DFT results

crystal; symmetry; functional; result
CrFeB2; Amm2; SCAN; "density of states N(E) averaged over approximately EF ± 0.2 eV 0.342 states/eV per atom; mean Fermi speed 3.551 10⁵ m/s; electron spin polarization in an energy window around EF -22.08 %; largest local spin magnetic moment μ_spin 2.010 μB"
TiNb2CN2; I4mm; LDA; density of states N(E) averaged over approximately EF ± 0.2 eV 0.410 states/eV per atom
TiCuGe; P4/nmm; PBEsol; "density of states N(E) averaged over approximately EF ± 0.2 eV 0.483 states/eV per atom; isotropic shear modulus μ (Hill approximation) 75.97 GPa; modulus of elasticity (Hill average) 195.1 GPa; C11 222.9 GPa; C12 115.5 GPa; C13 105.4 GPa"
Ta3CrRu4; Im-3m; PBEsol; "density of states N(E) averaged over approximately EF ± 0.2 eV 0.725 states/eV per atom; electron spin polarization in an energy window around EF 44.33 %; isotropic shear modulus μ (Hill approximation) 77.27 GPa; modulus of elasticity (Hill average) 211.2 GPa; C11 312.4 GPa; C12 239.7 GPa"